Q: What does RPBE ΔSCF on r2SCAN+rVV10 geometries give for a surface W atom (bonded to 10 W, and to Cl of the adsorbate; level with the adsorbate-free surface's top heavy atom; one of 2 alike) beside the adsorbed product of the step TiCl4 → TiCl3* + Cl* on clean W(110) surface (coverage 0.88 × 10¹⁴ cm⁻²) (remark: its lab check passed, but had no case like this; the product may have lower forms)?
A: The W 4f7/2 core-level binding energy relative to EF (calibrated against one experimental peak) is 31.24 eV and the EB(W 4f7/2) − EB(substrate W 4f7/2) is -0.15 eV.

Task: estimate the LAK ΔSCF on r2SCAN geometries result for a W atom (bonded to 1 O at 2.31 Å and 8 W at 2.67 to 3.33 Å; 2.7 Å from the defect's centre; 0.3 Å outside the electrode's outer plane) at Si on Hf's site (2.8 Å into the monoclinic HfO2(010) from the electrode's outer plane) in a stack of W(110)/m-HfO2(010)/W(110) MIM stack (remark: atoms' shifts narrowly missed their lab check; one small model of the interface; includes a wider rearrangement of the stack; atoms move off their sites).
Answer: W 4f7/2 BE (vs. EF, calibrated to one measured line) 31.30 eV and shift in the tungsten 4f binding energy from its average in the interior of the electrode in the structure without the defect 0.23 eV